At the rev-vdW-DF2 level, Al(N(CH3)2) adsorbed on Mo(321) (remark: this method missed its lab check) shows a formation energy relative to Al(s), CH₄(g), NH₃(g) and H₂(g) of -0.79 eV.
At the RPBE//rev-vdW-DF2 level, P2 adsorbed on Si-terminated Mo3Si(110) (remark: the same calculation in rev-vdW-DF2 missed its lab check; a bond is so stretched that an adsorbate may be little more than its pieces) shows a formation energy ΔEf with respect to gaseous PH₃ and H₂ of -1.69 eV.
At the r2SCAN+rVV10//rev-vdW-DF2 level, adsorbed CH₃C(N)NH on Al/Co-terminated CoAl(110) (remark: the same calculation in rev-vdW-DF2 missed its lab check; the slab's lower magnetic state isn't used) shows an energy of formation from CH₄(g), NH₃(g) and H₂(g) of 1.45 eV.
At the DD-PBE0 level, chlorine interstitial defect in a-In-Zn-O, In/Zn = 1/2 (at a site where it rests at charge -1 as a chloride ion, with Cl bonded to Zn at 2.26 Å, Zn at 2.63 Å, Zn at 2.83 Å, In at 2.87 Å, Fermi level at the conduction band minimum, against ½Cl2) (remark: a learned potential made the glass; not checked against measurements; one site in one model) shows an energy of formation for charge state -1 of -0.71 eV.